Simulation summary

YPtPdIn (space group No. 186), V_Pt⁰, 32 atoms per supercell, pure elements as reference; vdW-DF3-opt1 (remark: doubtful: it includes the strain energy of another functional's geometry); energy of formation: 2.07 eV
Ru3Te8 (space group No. 148), V_Ru⁰, 33-atom host supercell, Ru-rich regime; HSE (remark: doubtful: it includes the strain energy of another functional's geometry); energy of formation: 1.82 eV
B2AsP (space group No. 115), V_As⁰, 32 atoms per supercell, pure elements as reference; GGA-PBEsol; energy of formation: 5.29 eV
ordered In0.5Ga1.5Se2Te (space group No. 8), V_Te⁰ (next to 1 Ga and 2 In), 30 atoms per supercell, pure elements as reference; DFT-LDA (remark: doubtful: it includes the strain energy of another functional's geometry); energy of formation: 1.80 eV